Formula  Symmetry  Functional  Electron effective mass [m_0]
C14H12N2O6Zn  C2/c  r2SCAN+rVV10  12.00
C13H10F3NO2  P-1  r2SCAN+rVV10  13.00
Cs₃LaTm₂Se₆  C2/m  r2SCAN+rVV10  0.50
Y₃ScS₆  P2₁/m  DFT-r2SCAN  0.90
yttrium oxyorthogermanate  P2₁/c  DFT-r2SCAN  0.51
Na₂PdH₂F₈  C2/m  DFT-r2SCAN  8.70
K₃SmAs₂S₈  C2/c  r2SCAN+rVV10  1.00
rubidium fluorosulfite  P2₁/m  DFT-r2SCAN  1.90
C₈H₉NS  P2₁/c  r2SCAN+rVV10  9.00
KCrH₂F₆  C2/c  r2SCAN+U  37.00
K₃ScMo₃O₁₂  Pca2₁  DFT-r2SCAN  5.50
Cs₂LiUCl₆  Fm3̄m  r2SCAN+U  2.90
Mg₃Fe₃(AsO₄)₄  P2₁/c  r2SCAN+U  0.45
Tl₃SrCd₂F₉  P3̄m1  DFT-r2SCAN  0.60
FeV2O6  P42nm  r2SCAN+U  3.30
cesium hydroxide  Pnma  DFT-r2SCAN  0.64